We ran DFT (PBEsol) on AgMgSn [I4mm] and found that its VRH shear modulus G is 11.54 GPa, its Young's modulus (Voigt–Reuss–Hill average) is 32.59 GPa, its elastic constant C11 is 91.08 GPa, its elastic constant C12 is 34.63 GPa, its elastic constant C13 is 55.95 GPa and its elastic constant C33 is 81.36 GPa.

We ran PET-OMat-S (machine-learned potential) on Ga4AlAs2Bi3 [Imm2] and found that its VRH shear modulus G is 24.95 GPa, its Young's modulus (Voigt–Reuss–Hill average) is 62.56 GPa, its Hill-averaged Poisson ratio is 0.254, its v_L (polycrystal) is 3.514 km/s, its isotropic aggregate V_S is 2.019 km/s and its Θ_D (elastic) is 216.4 K.